First-principles data

Crystal & Case & Functional & Remark & Thermochemical threshold at 0 K [eV] \\
\hline
the gas-phase dissociative electron attachment e⁻ + MnBr(CO) → MnBr⁻ + CO & - & ωB97M-V//ωB97X-D3(BJ) & not checked against measurements & -1.01 \\
gas-phase dissociative ionization e⁻ + Ru(allyl)Cl(CO)2 → Ru(allyl)Cl(CO)⁺ + CO + 2 e⁻ & - & r2SCAN-D4//ωB97X-D3(BJ) & not checked against measurements & 9.58 \\
gas-phase ion-pair formation e⁻ + IrMeF3 → IrF3⁻ + CH3⁺ + e⁻ & - & CCSD(T)//ωB97X-D3(BJ) & not checked against measurements; a ground state's spin is unsure & 8.91 \\
MoCl⁻ + Br dissociation channel of electron attachment to an isolated MoClBr molecule & - & B2GP-PLYP-D3(BJ)//ωB97X-D3(BJ) & not checked against measurements; a ground state's spin is unsure & 2.32 \\
gas-phase electron-impact dissociative ionization CF$_3$SF$_5$ + e⁻ → F⁺ + SF$_5$CF$_2$ + 2e⁻ & parent molecule: trifluoromethylsulfur pentafluoride & ωB97M-V//ωB97X-D3(BJ) & not checked against measurements & 22.70 \\
gas-phase dissociative ionization e⁻ + SiEt2Cl2 → SiEt2Cl⁺ + Cl + 2 e⁻ & - & r2SCAN-D4//ωB97X-D3(BJ) & not checked against measurements & 11.45 \\
the gas-phase dissociative electron attachment e⁻ + TeOCl → TeCl + O⁻ & - & B2GP-PLYP-D3(BJ)//ωB97X-D3(BJ) & not checked against measurements & 2.17 \\
gas-phase ion-pair formation e⁻ + AlMe2(SH) → AlMe2⁺ + SH⁻ + e⁻ & - & B2GP-PLYP-D3(BJ)//ωB97X-D3(BJ) & not checked against measurements & 8.08 \\
the gas-phase dissociative ionization e⁻ + 4-FC6H4NH2 → C6H4F⁺ (SMILES Fc1cc[c]cc1) + NH2 + 2 e⁻ & parent molecule: 4-fluoroaniline & r2SCAN-D4//ωB97X-D3(BJ) & - & 12.75 \\
the gas-phase dissociative ionization e⁻ + Co2(CO)8 → Co(CO)4⁺ + Co(CO)4 + 2 e⁻ & - & B2GP-PLYP-D3(BJ)//ωB97X-D3(BJ) & not checked against measurements; the double hybrid and the other functionals disagree; spin-contaminated; a ground state's spin is unsure & 11.78 \\
gas-phase dissociative electron attachment e⁻ + PhNMe2 → C8H10N (SMILES [CH2]N(C)c1ccccc1) + H⁻ & parent molecule: N,N-dimethylaniline & B2GP-PLYP-D3(BJ)//ωB97X-D3(BJ) & not checked against measurements & 3.25 \\
dissociative (e,2e) reaction of gas-phase AlFCl2 leading to neutral AlCl2 and the F⁺ ion & - & B2GP-PLYP-D3(BJ)//ωB97X-D3(BJ) & not checked against measurements & 23.92 \\
loss of H⁻ from CoH(CO)$_2$ on gas-phase electron attachment to leave neutral Co(CO)$_2$ & - & CCSD(T)//ωB97X-D3(BJ) & not checked against measurements & 1.27 \\
gas-phase dissociative electron attachment e⁻ + InBr3(SMe2) → InBr2(SMe2) + Br⁻ & - & r2SCAN-D4//ωB97X-D3(BJ) & not checked against measurements & 0.05 \\
gas-phase dissociative ionization e⁻ + GaBr3(NCMe) → GaBr3⁺ + MeCN + 2 e⁻ & NCMe: acetonitrile & ωB97M-V//ωB97X-D3(BJ) & not checked against measurements & 11.20 \\
gas-phase dissociative electron attachment e⁻ + AlH2(NEt2) → AlH2 + NEt2⁻ & - & B2GP-PLYP-D3(BJ)//ωB97X-D3(BJ) & not checked against measurements & 3.36 \\